CaCuZn (Pnma)
functional: r²SCAN
spectral extent of optical hyperbolicity: 0.00 eV
avg. Im ε_inter for λ from 800 to 2500 nm: 35

TlNO2 (P3121)
functional: r²SCAN
O 2p electron count per atom (filled states): 4.4
VBM-referenced center of mass of the occupied O 2p partial DOS: -4.18 eV

CaYNi2Al4 (Amm2)
functional: r²SCAN
atomic volume: 18.1 A^3/atom

Ca4Ag3Si (R-3m, #166)
functional: r²SCAN
nearest-neighbour Ca–Ag distance: 3.09 Å
nearest-neighbour Ca–Si distance: 3.12 Å

K3ReO2(CN)4 (P-1, #2)
functional: r²SCAN
hole mass 11° off [110]: 13 m₀
hole mass 18° off [101]: 21 m₀

WMoCo2P4 (P-6m2, #187)
functional: r²SCAN
elastic stiffness constant C11: 363 GPa
elastic stiffness constant C12: 142 GPa
elastic stiffness constant C13: 146 GPa
elastic stiffness constant C33: 432 GPa
elastic stiffness constant C44: 167 GPa

Cs3InSe3 (C2/m, #12)
functional: HSE
computed minimum direct energy gap: 3.00 eV
computed E_g^SOC: 2.96 eV

La3Rh2Zn2Si4 (Immm, #71)
functional: r²SCAN
average QTAIM atomic volume of La: 21.4 Å^3
average QTAIM atomic volume of Rh: 23.6 Å^3
average QTAIM atomic volume of Zn: 15.8 Å^3
average QTAIM atomic volume of Si: 20.1 Å^3

SrHo2CuO5 (Pnma, #62)
functional: HSE
remark: 4f levels left out
computed minimum direct energy gap: 3.85 eV

Ni2CuB (C2/m, #12)
functional: r²SCAN
distance between nearest boron atoms: 1.85 Å
nearest-neighbour Ni–B distance: 1.98 Å
nearest-neighbour Cu–B distance: 2.41 Å

SrIrO3 (R-3c)
functional: r²SCAN
total spin mag. moment incl. SO coupling: 0.53 μB per formula unit

Sr5Pd4 (C2/m)
functional: r²SCAN
Drude plasma energy ħΩ_p: 2.64 eV
v_F,rms: 4.99 ×10⁵ m/s
product of resistivity and mean free path: 38.6 ×10⁻¹⁶ Ω m²
lowest Drude plasma frequency: 2.14 eV
plasma frequency along the direction where it is highest: 3.24 eV
resistivity scaling figure of merit ρλ for the best axis: 27.9 ×10⁻¹⁶ Ω m²

NaAsO3NH3 (P63)
functional: r²SCAN
hull distance: 34 meV/atom
cohesive energy E_c: 3.80 eV/atom
calculated density: 2.92 g cm⁻³

Sb2O3 (C2/m)
functional: r2SCAN+rVV10 shifted to the HSE06 gap
direct-transition absorption onset at α = 1 × 10⁴ cm⁻¹: 2.87 eV
computed onset–gap separation (E_onset − E_gap): 0.30 eV
direct-transition absorption onset at α = 10 × 10⁴ cm⁻¹: 3.20 eV
α_direct at λ = 589 nm: 0.00 per μm
ideal solar cell efficiency η (thickness L = 0.5 μm, direct absorption): 5.3 %

Cs3NaZn2H8 (P-3m1)
functional: r²SCAN
computed bandgap energy: 4.17 eV

Y5SnSe5 (C2/m, #12)
functional: r2SCAN+rVV10
atomic volume: 27.0 A^3/atom